Computed values

PBE gives the (001) face of monoclinic SrCrO4 (10.3 Å thin film) (remark: doubtful: it includes the strain energy of another functional's geometry) a surface formation energy of 0.25 J/m^2.
MACE-MPA-0 (machine-learned potential) predicts that the (11-20) face of MgZnO2 (No. 166) (8.9 Å thin film) has a surface formation energy of 1.67 J/m^2.
PET-MAD-S 1.6 (machine-learned potential) predicts that the (11-20) face of Sc3InN4 (No. 166) (6.5 Å thin film) has a surface formation energy of 2.47 J/m^2.
LDA gives the (0001) face of FeCo2 (No. 164) (12.3 Å thin film) (remark: doubtful: it includes the strain energy of another functional's geometry) a surface formation energy of 2.73 J/m^2.
GFN1-xTB (tight binding) predicts that SnSi5Ge3C3 (Pm) (remark: doubtful: the cell and its end members may not have kept one structure) has an energy of mixing ΔE_mix (reference states: SnSi5Ge6 and SnSi5C6, both in space group Pm) of 145.3 meV per atom.
WC predicts that TiO2 (No. 137) has a calculated VBM–CBM gap of 2.49 eV. Measurements on TiO2 (phase not stated) find a band gap of 3.05 eV (at T above 800 K).
r2SCAN gives the (110) surface of BeNi (Pm-3m) (9.1 Å film) a density of states within about 0.2 eV of the Fermi energy of 0.398 states/eV per atom.
r2SCAN predicts that S-site Bi (Bi_S) in Cd3S2Se (No. 164) (doped with 12.5% bismuth) has an a of 3.947 Å, a lattice constant c of 9.783 Å, a ⟨d⟩ from the doped site to its 6 NNs of 2.918 Å and a relative change in volume per atom of 3.998 %.
PBEsol gives K2PdBrCl3 (No. 38) (remark: doubtful) a hole effective mass m_h* harmonically averaged over directions of 3.388 m_e.
optB88-vdW gives the (100) face of NbP (No. 109) (5.0 Å thin film) (remark: doubtful: it includes the strain energy of another functional's geometry) a surface formation energy of 2.82 J/m^2.
vdW-DF-C09 gives SnPtSSe3 (No. 156) (remark: doubtful: the average over energy may be far from the value at the Fermi level itself, and can even change the other way) a density of states within about 0.4 eV of the Fermi energy of 0.107 states/eV per atom.
r2SCAN predicts that rock-salt CaSe (No. 225) has a cell volume per atom of 26.2 Å^3/atom.
PET-OMat-S+D3(BJ) (machine-learned potential) predicts that BiSb7Te12 (R3m) has a cell volume per atom of 32.2 Å^3/atom.
PBEsol gives the (010) face of Nb4As3P (No. 8) (8.5 Å thin film) a surface formation energy of 2.66 J/m^2.
r2SCAN gives a neutral As vacancy defect (v_As) (next to 1 Ga and 3 In) in In2GaAlAs4 (No. 160) (32-atom supercell) a largest atomic spin magnetic moment of 0.099 Bohr magnetons.
LDA predicts that Sn-site vanadium in SnPtS3Se (No. 6) (substituted fraction x = 1/4) (remark: doubtful: it includes the strain energy of another functional's geometry) has a substitution energy E_sub of -0.37 eV.
PBEsol gives HfZr2SnO8 (No. 2) a theoretical density of 6.722 g cm⁻³, a mean NN distance of 2.076 Å, an a of 4.825 Å, a b of 5.800 Å, a lattice constant c of 5.804 Å and an average distance d_avg from Zr to the 6 nearest atoms of 2.094 Å.
r²SCANh predicts that a substitutional Sb dopant (Sb_S) in S (No. 152) (substituted fraction x = 1/27) (remark: doubtful) has a calculated largest energy gap near the Fermi level of 1.883 eV. Experimentally, undoped S (Fddd) has a band gap of 2.6 eV (300 K).
HSE06@PBE gives the (100) face of CdHgS2 (No. 29) (10.8 Å thin film) an electron affinity χ of 4.49 eV.
r²SCAN+rVV10 predicts that W-site Bi (Bi_W) (next to 6 Te) in WSeTe (No. 187) (-0.5% biaxial strain in the (0001) plane, 1/8 doping) (remark: doubtful: it includes the strain energy of another functional's geometry) has a substitution energy E_sub of 2.87 eV.
PBEsol gives B4PN3 (P-43m) (remark: doubtful: it includes the strain energy of another functional's geometry) an energy of mixing ΔE_mix (reference states: BN and BP, both in space group F-43m) of 485.1 meV per atom.
PBEsol predicts that InAlGa4As6 (No. 156) (remark: doubtful: the gap is so narrow that the bands may be inverted) has a hole effective mass m_h* harmonically averaged over directions of 0.086 m_e.
PBE predicts that the (001) surface of Fe4B3 (C2/c) (3.7 Å film) has a density of states within about 0.2 eV of the Fermi energy of 0.817 states/eV per atom, a DOS spin polarization near E_F of -34.08 % and a largest atomic spin magnetic moment of 2.310 Bohr magnetons.
rev-vdW-DF2 gives SnGe7Se5Te2S (No. 6) an average distance d_avg from Te to the 3 nearest atoms of 2.844 Å and an average distance d_avg from S to the 3 nearest atoms of 2.498 Å.